DFT results

Crystal; Space group; System; Functional; Remark; Result; observed
zirconium(IV) sulfide; P63mc, hexagonal; missing zirconium atom (VZr); r²SCAN+rVV10 with HSE06 band edges; -; "zero-phonon transition energy for electron capture by the q = -1 defect 0.98 eV; structural relaxation energy after a defect of charge -1 captures an electron 0.32 eV; mean phonon energy Eph for capture of an electron by the -1 charge state 29 meV; Huang–Rhys factor (lower bound) for electron capture in the -1 charge state 11.3; classical electron capture barrier for charge state -1 0.33 eV; emission peak energy for radiative electron capture in charge state -1 0.66 eV"; -
CsSbH2Cl8; P-1; Cl vacancy, site 2i at 0.45 0.22 0.11; DD-RSH-CAM; further charges may be stable; "(1+/0) CTL above the VBM 3.78 eV; (1+/0) CTL below the CBM 1.71 eV; (0/1-) CTL above the VBM 4.04 eV; (0/1-) CTL below the CBM 1.45 eV"; -
ordered CdTe0.75Se0.25; P-43m, cubic; terbium atom occupying a cadmium lattice site (TbCd); r²SCAN+rVV10 with HSE06 band edges; 4f levels left out; "(1+/0) CTL above the VBM 1.43 eV; (1+/0) CTL below the CBM 0.01 eV"; -
Mg0.938Ag0.062Te; P63mc, hexagonal; random solid solution; r²SCAN+rVV10; -; "enthalpy of mixing 18.4 meV atom⁻¹; interaction parameter Ω 0.629 eV per shared site; mass per unit volume 3.92 g/cm³; unit-cell volume increase over the Vegard value 0.3 %"; -
La2O9Si3 (100); C2/m, monoclinic; outermost layer O, subsurface LaO; DFT (r2SCAN); -; γ_surf 1.4 J/m2; -
Fe15Ge; Cmmm; (111) surface, ending in 8 Fe over Fe7Ge; DFT (r2SCAN); -; vacuum work function 4.8 eV; -
AlCuHg2Te4; Pmn21, orthorhombic; lanthanum atom occupying a mercury lattice site (LaHg); r²SCAN+rVV10 with HSE06 band edges; -; "(1+/1-) CTL above the VBM 0.79 eV; (1+/1-) CTL below the CBM 0.22 eV"; -
Nb2CS MAX phase; P63/mmc; dilute Ba solute on Nb's site; DFT (r2SCAN); with a chemical potential of -0.28 eV for the replaced atom; solution energy relative to the elemental solute 3.65 eV; -
PtIrTe4; P2/m; -; r²SCAN+rVV10; -; "exfoliation energy 43.4 meV/Å²; energy of exfoliation 201 meV atom⁻¹; single-layer electronic density of states at the Fermi energy 0.59 per eV per atom; monolayer work function 5.11 eV; monolayer thickness between outermost atomic centers 2.93 Å"; -
OPYZn; R-3m, rhombohedral; carbon atom occupying a phosphorus lattice site (CP); r²SCAN with HSE06 band edges; -; "(0/1-) CTL above the VBM 0.02 eV; (0/1-) CTL below the CBM 2.02 eV"; -
TiFeSb; F-43m; (100) surface, ending in Fe over TiSb; DFT (r2SCAN); -; vacuum work function 3.1 eV; -
Ge2P6Sr5 (010); Pbam, orthorhombic; outermost layer Sr, subsurface P; r²SCAN+rVV10; -; displacement of surface strontium atoms away from the middle of the slab -0.08 Å; -
AlMg4Y5 (101); P4/mmm, tetragonal; outermost layer YMg, subsurface YMg and YAl; DFT (r2SCAN); -; direction-averaged surface stress (tensile positive) 1.3 N/m; -
Ag2S4SiZn; Pc, monoclinic; -; DFT (r2SCAN); -; "convex hull distance ΔE_hull 0.0 meV atom⁻¹; energy of cohesion 3.58 eV per atom; mass per unit volume 4.36 g/cm³"; density 4.366 g/cm³ (monoclinic, calculated from X-ray cell)
Hf3ZrO8; P1; Zr vacancy; r²SCAN with HSE06 band edges; -; "zero-phonon transition energy for electron capture by the q = -3 defect 3.92 eV; structural relaxation energy after a defect of charge -3 captures an electron 1.53 eV; mean phonon energy Eph for capture of an electron by the -3 charge state 54 meV; Huang–Rhys factor (lower bound) for electron capture in the -3 charge state 28.2; classical electron capture barrier for charge state -3 0.93 eV; emission peak energy for radiative electron capture in charge state -3 2.38 eV"; -
bismuth(III) telluride; C2/m, monoclinic; antisite bismuth on the tellurium sublattice (BiTe), 4i site, fractional coordinates 0.43, 0, 0.14, growth regime where this defect forms most readily; r²SCAN+rVV10 with HSE06 band edges; -; "formation energy in the +1 charge state with the Fermi level at the valence band maximum 0.46 eV; formation energy in the 0 charge state with the Fermi level at the valence band maximum 0.99 eV"; -
As4Cu2Mg2Sr3; P-3m1, trigonal; antisite strontium on the magnesium sublattice (SrMg), at the allowed chemical potentials that minimize its formation energy; r²SCAN with HSE06 band edges; -; midgap formation energy 1.39 eV; -
ZnIn2SeS3; P2/m; (001) surface, ending in Se over S, from the bulk band edges; hybrid DFT (HSE06); -; ionization potential 6.9 eV; -
ferroelectric orthorhombic hafnium dioxide; -; titanium–vacancy complex (TiHf–VO); hybrid DFT (HSE06); the host may rearrange around Ti_Hf(+2); pair binding energy (> 0 is attractive) for Fermi level at the host's own trapped hole's level 0.36 eV; -
C30H26Cu3N4O10 (01-1); P-1, triclinic; outermost layer H (out of CH), subsurface H (out of CH2), a half-occupied layer of H, C, C (out of CH) and 2 H; r²SCAN+rVV10; -; atom-projected moment m of the Cu atoms closest to the surface 0.64 Bohr magnetons; -
Al5C3N; P63mc, hexagonal; silicon atom occupying a nitrogen lattice site (SiN), at the allowed chemical potentials that minimize its formation energy; r²SCAN with HSE06 band edges; further charges may be stable; "formation energy in the 0 charge state with the Fermi level at the valence band maximum 3.55 eV; formation energy in the -1 charge state with the Fermi level at the valence band maximum 3.82 eV"; -
AsBO3Sr3 (10-11); P63/mmc, hexagonal; outermost layer a half-occupied layer of As, subsurface Sr, from the bulk band edges; DFT (r2SCAN); -; ionization potential 3.2 eV; -
ZnP2S6; C2/c; Co on Zn's site, in the growth that favours it most; r²SCAN with HSE06 band edges; further charges may be stable; midgap formation energy 0.26 eV; -
Ba2Se4Ti (010); P21/m, monoclinic; outermost layer Se, subsurface Ba2TiSe2, from the bulk band edges; r²SCAN+rVV10; -; conduction band minimum below the vacuum level 3.7 eV; -